First-principles data

We ran DFT (r2SCAN) on a Ga atom (bonded to 4 O; 3.94 Å from the defect) at an O vacancy (charge +2; the missing O was bonded to 2 Ga and 1 Zn; nearest metals Ga at 1.6 Å, Ga at 2.0 Å, Zn at 2.4 Å, Ga at 3.3 Å and Zn at 3.3 Å) in amorphous 1:3:6 indium-gallium-zinc oxide (remark: such values missed their lab check; a learned potential made the glass; includes a lasting rearrangement of the glass; the sign means little, as η is near 1) and found that its ⁷¹Ga QCC (C_Q) is 14.2 MHz and its ηQ is 0.96. We ran HSE06 on r2SCAN geometries on a Ga atom (with a share of the trapped electrons; neighbours O at 1.89, 1.90 and 1.93 Å; nearest metal In at 2.76 Å; 2.39 Å from the defect) at interstitial H (charge -1; as a hydroxyl; nearest metals Ga at 2.4 Å, Zn at 2.4 Å, Ga at 2.5 Å, Ga at 2.5 Å and In at 2.8 Å) in amorphous In-Ga-Zn oxide (In:Ga:Zn = 1:4:1) (remark: such values missed their lab check; a learned potential made the glass; metals trap two of the electrons, and in HSE06 such forms are almost never as stable as charge +1) and found that its ⁷¹Ga QCC (C_Q) is -19.5 MHz and its ηQ is 0.43.